Calculated properties

Q: What does PBEsol give for an individual C atom on the (0001) surface of Hf?
A: The distance to the nearest Hf atom (at the easiest hop's saddle) is 2.07 Å, the height above the clean surface's outermost atom (at the easiest hop's saddle) is 0.83 Å and the magnitude of its Hirshfeld spin moment (at the easiest hop's saddle) is 0.00 μB.